Computed values

the product complex of the vapor-phase ligand redistribution WOF₄ + GeH₄ → WH(O)F₃ + GeH₃F (singlet) was studied in ωB97X-D3(BJ), where its W-F bond length (bond that breaks during the reaction) equals 2.37 Å, its Mayer bond order for the tungsten–fluorine bond that undergoes cleavage in the reaction equals 0.17, its Ge-H bond length (bond that breaks during the reaction) equals 3.83 Å, its Mayer bond order for the germanium–hydrogen bond that undergoes cleavage in the reaction equals 0.00, its d(W–H) for the bond formed by the reaction equals 1.72 Å and its Mayer bond order of the W–H bond formed in the reaction equals 0.94.